First-principles data

## Pb2MgMoO6 (C2/m)
r2SCAN results
median energy of optical transitions: 5.339 eV

## TlInF$_6$ (R-3)
HSE06 results
calculated VBM–CBM gap: 4.66 eV

## AgC6F5 (Cmcm), +1.12% shear strain between [001] and [100]
GLLB-SC results
m$_e$*: 1.65 mₑ

## Ba2LaSbO6 (Fm-3m), on the lattice of Ba2DySbO6
HSE06+BSE results
refractive index at λ = 589 nm from the Bethe–Salpeter equation: 2.061